Calculated properties

[PET-OMat-S (machine-learned potential)] cubic Ir2MnHf (110) surface in Fm-3m, film thickness 4.4 Å: E_surf = 1.69 J m-2
[r2SCAN+SOC] cubic InAuSb in F-43m: calculated energy band gap = 0.00 eV
[PET-MAD-S 1.6 (machine-learned potential)] trigonal Mo6Ta2Ti in P-31m: modulus of rigidity (Hill average) = 84.35 GPa, Young's modulus E in the Hill approximation = 219.3 GPa, elastic stiffness coefficient c11 = 288.3 GPa, elastic stiffness coefficient c12 = 117.3 GPa, elastic stiffness coefficient c13 = 138.4 GPa, elastic stiffness coefficient c33 = 281.0 GPa
[PBEsol] trigonal KAsSeO6 (11-20) surface in P312, film thickness 9.7 Å: E_surf = 0.54 J m-2
[HSEsol] monoclinic Zn2Ni4Y2La in C2/m: DOS near EF (about ±0.2 eV) = 0.519 states/eV per atom
[r²SCAN] cubic CmPd3 in Pm-3m, neutral point defect Pd_Cm, simulation box of 32 atoms: spin polarisation near the Fermi level = 0.31 %, total magnetic moment per cell = 7.433 Bohr magnetons, maximum local spin moment = 6.763 Bohr magnetons
[HISS] orthorhombic Ga4InP4Sb (100) surface in Imm2, film thickness 7.9 Å: electron affinity (EA) = 3.78 eV
[PBEsol] HfSeTe, neutral point defect V_Hf (next to 3 Se and 3 Te) in a sheet, simulation box of 27 atoms (remark: doubtful): workfunction = 5.28 eV